First-principles data

Calculations on Al$_{2}$ZnTa (P4/mmm) with WC (remark: doubtful: it includes the strain energy of another functional's geometry) yield a formation energy of -0.18 eV atom⁻¹.
Calculations on Co$_{3}$Sc$_{4}$ (R$\bar{3}$m) with SevenNet-0 (machine-learned potential) yield a formation energy of -0.31 eV atom⁻¹.
Calculations on ZnMg$_{3}$O$_{4}$ (Cmmm) with PBEsol yield a formation energy of -2.42 eV atom⁻¹.
Calculations on SiAsS$_{3}$ (C2/m) with TPSS (remark: doubtful: it includes the strain energy of another functional's geometry) yield a formation energy of -0.37 eV atom⁻¹.
Calculations on FeIr6Cu (P4/mmm) with HSE06 (remark: doubtful) yield a formation energy of 0.05 eV atom⁻¹.
With rev-vdW-DF2, we obtain for Zr3HfSe2Te6 (P2/m) a formation energy of -0.99 eV atom⁻¹.
With PBEsol, we obtain for In$_{2}$FeS$_{4}$ (I$\bar{4}$) a formation energy of -0.45 eV atom⁻¹.
Calculations on Ni$_{6}$Pt$_{5}$PdFe$_{2}$Mn$_{2}$ (Fmm2) with BEEF-vdW (remark: doubtful: it includes the strain energy of another functional's geometry) yield a formation energy of -0.22 eV atom⁻¹.
Calculations on MnCoS$_{3}$ (P2$_{1}$/m) with mBEEF (remark: doubtful: it includes the strain energy of another functional's geometry) yield a formation energy of -0.53 eV atom⁻¹.
Calculations on Au$_{3}$Cr (I4/mmm) with SevenNet-l3i5 (machine-learned potential) yield a formation energy of 0.06 eV atom⁻¹.
Calculations on Sn$_{2}$InSb$_{3}$ (Cm) with MACE-MPA-0 (machine-learned potential) yield a formation energy of 0.06 eV atom⁻¹.
With PBEsol, we obtain for Ga4AlN3As2 (Cm) a formation energy of -0.38 eV atom⁻¹.
Calculations on IrAg$_{2}$Cl$_{6}$ (R$\bar{3}$) with LDA yield a formation energy of -0.73 eV atom⁻¹.
Calculations on Sn$_{4}$Fe (P4/mcc) with r²SCAN (remark: doubtful) yield a formation energy of 0.22 eV atom⁻¹.
With r²SCAN, we obtain for ReNi4 (I4/m) a formation energy of -0.03 eV atom⁻¹.
Calculations on CuPd$_{3}$Pt$_{2}$ (P4/mmm) with WC (remark: doubtful: it includes the strain energy of another functional's geometry) yield a formation energy of -0.04 eV atom⁻¹.
With MS-PBEl, we obtain for Al$_{2}$Cd$_{2}$Te$_{4}$Se (P$\bar{3}$m1) (remark: doubtful: it includes the strain energy of another functional's geometry) a formation energy of -0.38 eV atom⁻¹.
With LDA, we obtain for TiSn3SSe7 (P3m1) a formation energy of -0.54 eV atom⁻¹.
With r²SCAN, we obtain for Pt$_{3}$Pd$_{3}$Ge$_{8}$ (P2/m) a formation energy of -0.31 eV atom⁻¹.
With PBEsol, we obtain for Ba2CoAgN2 (Pmmm) a formation energy of -0.37 eV atom⁻¹.
Calculations on PdSrSb$_{2}$O$_{6}$ (R3) with HSE06 (remark: doubtful: it includes the strain energy of another functional's geometry) yield a formation energy of -1.17 eV atom⁻¹.
With r²SCAN, we obtain for Ta5C6 (Cmmm) a formation energy of -0.30 eV atom⁻¹.
Calculations on Hf$_{9}$Mg$_{2}$CaP$_{3}$ (P$\bar{3}$m1) with PBEsol yield a formation energy of -0.20 eV atom⁻¹.
Calculations on Ag$_{3}$Pt$_{4}$Cr (I4/mmm) with PBEsol yield a formation energy of -0.01 eV atom⁻¹.